Simulation summary

Q: What does r2SCAN+SOC give for epsilon-NiIn in P6/mmm (remark: not checked against measurements)?
A: The Sharvin conductance per unit area through the (0001) plane is 0.913 ×10¹⁵ S/m², the Sharvin conductance per unit area through the (10-10) plane is 0.320 ×10¹⁵ S/m², the Sharvin conductance per unit area through the (11-20) plane is 0.323 ×10¹⁵ S/m², the Sharvin conductance per unit area through the (10-11) plane is 0.707 ×10¹⁵ S/m² and the ballistic conductance per area, mean over all planes is 0.561 ×10¹⁵ S/m².

Task: estimate the r2SCAN+SOC result for zirconium diphosphide in Pnma (r2SCAN structure, axes b < a < c).
Answer: Sharvin conductance per unit area through the (111) plane 0.147 ×10¹⁵ S/m²

Q: What does r2SCAN+SOC give for Hf3Cu4Si4 in Immm (r2SCAN structure, axes a < b < c)?
A: The Sharvin conductance per unit area through the (111) plane is 0.403 ×10¹⁵ S/m².

Q: What does DFT-r2SCAN give for K3Au5Pb in Imma (r2SCAN structure, axes a < c < b)?
A: The Sharvin conductance per unit area through the (111) plane is 0.208 ×10¹⁵ S/m².

Q: What does DFT-r2SCAN give for NiAs-type scandium monotelluride (r2SCAN structure) (remark: without dispersion, so weakly bound layers or chains may lie too far apart)?
A: The Sharvin conductance per unit area through the (0001) plane is 0.497 ×10¹⁵ S/m², the Sharvin conductance per unit area through the (10-10) plane is 0.291 ×10¹⁵ S/m², the Sharvin conductance per unit area through the (11-20) plane is 0.306 ×10¹⁵ S/m² and the Sharvin conductance per unit area through the (10-11) plane is 0.358 ×10¹⁵ S/m².

Q: What does DFT-PBEsol give for B2 TiRu (r2SCAN structure)?
A: The Sharvin conductance per unit area through the (001) plane is 0.495 ×10¹⁵ S/m², the Sharvin conductance per unit area through the (110) plane is 0.489 ×10¹⁵ S/m² and the Sharvin conductance per unit area through the (111) plane is 0.493 ×10¹⁵ S/m².

Q: What does r2SCAN+SOC give for RhSn2 in Cmce (r2SCAN structure, axes b < c < a)?
A: The Sharvin conductance per unit area through the (111) plane is 0.363 ×10¹⁵ S/m².

Q: What does DFT-HSE06 give for Re2P in Pnma (r2SCAN structure, axes b < a < c)?
A: The Sharvin conductance per unit area through the (001) plane is 0.586 ×10¹⁵ S/m², the Sharvin conductance per unit area through the (100) plane is 0.456 ×10¹⁵ S/m², the Sharvin conductance per unit area through the (010) plane is 0.569 ×10¹⁵ S/m², the Sharvin conductance per unit area through the (110) plane is 0.533 ×10¹⁵ S/m², the Sharvin conductance per unit area through the (101) plane is 0.507 ×10¹⁵ S/m² and the Sharvin conductance per unit area through the (011) plane is 0.585 ×10¹⁵ S/m².

Task: estimate the LAK result for NiAs-type platinum monobismuthide (remark: not checked against measurements).
Answer: Sharvin conductance per unit area through the (0001) plane 0.695 ×10¹⁵ S/m², Sharvin conductance per unit area through the (10-10) plane 0.792 ×10¹⁵ S/m², Sharvin conductance per unit area through the (11-20) plane 0.806 ×10¹⁵ S/m², Sharvin conductance per unit area through the (10-11) plane 0.756 ×10¹⁵ S/m² and ballistic conductance per area, mean over all planes 0.751 ×10¹⁵ S/m²

Q: What does r2SCAN+SOC give for Rh8Zn5B4 in Cmmm (r2SCAN structure, axes c < a < b)?
A: The Sharvin conductance per unit area through the (001) plane is 0.533 ×10¹⁵ S/m², the Sharvin conductance per unit area through the (100) plane is 0.367 ×10¹⁵ S/m², the Sharvin conductance per unit area through the (010) plane is 0.263 ×10¹⁵ S/m², the Sharvin conductance per unit area through the (110) plane is 0.349 ×10¹⁵ S/m², the Sharvin conductance per unit area through the (101) plane is 0.513 ×10¹⁵ S/m² and the Sharvin conductance per unit area through the (011) plane is 0.527 ×10¹⁵ S/m².

Q: What does DFT-PBEsol give for Ca2Pd2Ge in Fdd2 (r2SCAN structure, axes c < a < b)?
A: The Sharvin conductance per unit area through the (001) plane is 0.104 ×10¹⁵ S/m², the Sharvin conductance per unit area through the (100) plane is 0.171 ×10¹⁵ S/m², the Sharvin conductance per unit area through the (010) plane is 0.207 ×10¹⁵ S/m², the Sharvin conductance per unit area through the (110) plane is 0.189 ×10¹⁵ S/m², the Sharvin conductance per unit area through the (101) plane is 0.124 ×10¹⁵ S/m² and the Sharvin conductance per unit area through the (011) plane is 0.123 ×10¹⁵ S/m².

Task: estimate the LAK result for YNi2Ge2 in I4/mmm (r2SCAN structure).
Answer: Sharvin conductance per unit area through the (001) plane 0.713 ×10¹⁵ S/m², Sharvin conductance per unit area through the (100) plane 0.624 ×10¹⁵ S/m², Sharvin conductance per unit area through the (110) plane 0.605 ×10¹⁵ S/m², Sharvin conductance per unit area through the (101) plane 0.667 ×10¹⁵ S/m² and Sharvin conductance per unit area through the (111) plane 0.631 ×10¹⁵ S/m²

Task: estimate the LAK result for Zr5ZnSb3 in P63/mcm (r2SCAN structure).
Answer: Sharvin conductance per unit area through the (0001) plane 0.263 ×10¹⁵ S/m², Sharvin conductance per unit area through the (10-10) plane 0.236 ×10¹⁵ S/m², Sharvin conductance per unit area through the (11-20) plane 0.239 ×10¹⁵ S/m² and Sharvin conductance per unit area through the (10-11) plane 0.269 ×10¹⁵ S/m²

Q: What does LAK give for LaNiIn4 in Cmcm (r2SCAN structure, axes a < c < b)?
A: The Sharvin conductance per unit area through the (001) plane is 0.410 ×10¹⁵ S/m², the Sharvin conductance per unit area through the (100) plane is 0.450 ×10¹⁵ S/m², the Sharvin conductance per unit area through the (010) plane is 0.287 ×10¹⁵ S/m², the Sharvin conductance per unit area through the (110) plane is 0.439 ×10¹⁵ S/m², the Sharvin conductance per unit area through the (101) plane is 0.431 ×10¹⁵ S/m² and the Sharvin conductance per unit area through the (011) plane is 0.387 ×10¹⁵ S/m².

Q: What does DFT-HSE06 give for Ca2Pt2Cd in Immm (r2SCAN structure, axes a < b < c)?
A: The Sharvin conductance per unit area through the (001) plane is 0.376 ×10¹⁵ S/m², the Sharvin conductance per unit area through the (100) plane is 0.571 ×10¹⁵ S/m², the Sharvin conductance per unit area through the (010) plane is 0.522 ×10¹⁵ S/m², the Sharvin conductance per unit area through the (110) plane is 0.569 ×10¹⁵ S/m², the Sharvin conductance per unit area through the (101) plane is 0.569 ×10¹⁵ S/m² and the Sharvin conductance per unit area through the (011) plane is 0.493 ×10¹⁵ S/m².

Q: What does DFT-r2SCAN give for Nb2CP in P63/mmc (r2SCAN structure)?
A: The Sharvin conductance per unit area through the (0001) plane is 0.635 ×10¹⁵ S/m², the Sharvin conductance per unit area through the (10-10) plane is 0.588 ×10¹⁵ S/m², the Sharvin conductance per unit area through the (11-20) plane is 0.582 ×10¹⁵ S/m² and the Sharvin conductance per unit area through the (10-11) plane is 0.592 ×10¹⁵ S/m².